## GaAs1−xSbx (x = 0.375)/In0.375Al0.125Ga0.5As heterojunction grown on In0.375Al0.625As(001)
HSE06+SOC results
band offset CBM(In0.375Al0.125Ga0.5As) − CBM(GaAs0.625Sb0.375): -0.193 eV
band offset VBM(GaAs0.625Sb0.375) − VBM(In0.375Al0.125Ga0.5As): 0.398 eV
calculated energy gap of GaAs0.625Sb0.375: 0.766 eV
calculated energy gap of In0.375Al0.125Ga0.5As: 0.971 eV

## platinum diselenide (0001) [P-3m1] on an AlInAs2(100) [P-4m2] [zincblende (110)] substrate
r2SCAN+rVV10 results
remark: this method failed a lab check: work of separation
interfacial work of separation: 0.306 J/m^2

## interface between NbSr and a-Al2O3
r²SCAN results
remark: a learned potential made the glass
vacuum work function of the separated metal slab: 2.57 eV
ideal work of separation with unrelaxed surfaces: 2.42 J/m^2

## D022 niobium trialuminide, partner: Mg(0001)
r2SCAN+rVV10 results
work of adhesion to Mg(0001) (r2SCAN+rVV10): 2.23 J/m^2
r2SCAN+rVV10 wetting ratio with Mg(0001): 1.57

## strontium fluoride (110) [Fm-3m] on InGaP2(100) [P-4m2] [zincblende (110)], fit 3
r2SCAN+rVV10 with HSE06 band edges results
band offset VBM(SrF2) − VBM(InGaP2): -4.65 eV
band offset CBM(SrF2) − CBM(InGaP2): 2.64 eV

## 4H-SiC with an a-Al0.6Zr0.4O1.03N0.44 overlayer
r²SCAN results
remark: a learned potential made the glass
density of the dielectric: 4.03 g cm⁻³
optical permittivity of the dielectric: 4.12

## InxGa1−xN (x = 0.25)/AlxGa1−xN (x = 0.5) heterojunction grown on ZnO(0001)
HSE06+SOC results
remark: this method failed a lab check: barrier for holes
band offset VBM(In0.25Ga0.75N) − VBM(Al0.5Ga0.5N): 0.451 eV

## gallium oxide (01-12) [R-3c] on a disilicon dinitride oxide (110) [Cmc21] substrate
r2SCAN+rVV10 results
interfacial work of separation: 3.17 J/m^2
shortest film–substrate distance: 1.67 Å
interface dipole: -0.765 eV

## iridium(111)/titanium nitride (001)
r2SCAN+rVV10 results
Young contact angle θY: 88.2 °
vertical distance across the interface: 2.23 Å

## lithium peroxide (10-12) [P63/mmc] on lead selenide (100) [Fm-3m]
r2SCAN+rVV10 with HSE06 band edges results
band offset VBM(LiO) − VBM(PbSe): -2.11 eV
band offset CBM(LiO) − CBM(PbSe): 1.95 eV

## Fm-3m Al(100) on I4/mmm SnF4(001)
r2SCAN+rVV10 results
remark: this method failed a lab check: work of separation
interfacial work of separation: 0.800 J/m^2

## iron(110) [Im-3m] on a magnesium orthogermanate (110) [Fd-3m] substrate
r2SCAN+rVV10 results
remark: this method failed a lab check: work of separation
interfacial work of separation: 2.27 J/m^2

## yttrium oxyfluoride (0001) [R-3m] on a PbTi3O7(001) [P21/m] substrate
r2SCAN+rVV10 results
interfacial work of separation: 1.21 J/m^2
shortest film–substrate distance: 2.00 Å
interface dipole: -0.477 eV

## Cd2F4Sb2Sr3 [I4/mmm]
HSE06 results
HSE06 hole complexity factor: 3.5
mh* in the lightest direction (HSE06): 0.24 mₑ
HSE06 minimum direct VB1–VB2 splitting near the VBM: 0.40 eV
assured valence-band Fermi surface complexity factor Nv*K* from HSE06: 3.5
assured hole density-of-states effective mass (HSE06): 0.83 mₑ

## tungsten(110)/Zr-terminated calcium zirconate (010)
r2SCAN+rVV10 results
vertical distance across the interface: 2.12 Å

## strontium(0001) [P63/mmc]/barium hydride chloride (001) [P4/nmm] stack
r2SCAN+rVV10 with HSE06 band edges results
remark: this method failed a lab check: a barrier's change between two metals on one substrate
n-type barrier height: 0.210 eV
p-type barrier height: 4.22 eV